amorphous oxide of In and Ga in the atomic ratio 2:1, In atom (bonded to 6 O; 3.85 Å from the defect) at an O vacancy with one H 2.6 Å away (charge -1; as H on metal; the missing O was bonded to 3 In and 1 Ga; the metals nearest to the vacant site are In at 1.7 Å, Ga at 2.2 Å, In at 2.2 Å, Ga at 2.5 Å and Ga at 3.5 Å) / DFT (r2SCAN) (remark: such values missed their lab check, which had only other elements; a learned potential made the glass; metals trap two of the electrons, and in HSE06 such forms are almost never as stable as charge +1) / quadrupole coupling C_Q of ¹¹⁵In 120 MHz / field-gradient asymmetry η 0.29
amorphous oxide of In and Zn in the atomic ratio 1:1, In atom (bonded to 5 O; to 6 O without the defect; 2.68 Å from the defect) at an O vacancy (charge +2; the missing O was bonded to 4 In; nearest metals In at 1.7 Å, In at 2.5 Å, In at 2.7 Å, In at 2.7 Å and Zn at 3.5 Å) / LAK on r2SCAN geometries (remark: such values missed their lab check, which had only other elements; a learned potential made the glass; the structure isn't a minimum in HSE06) / quadrupole coupling C_Q of ¹¹⁵In 98 MHz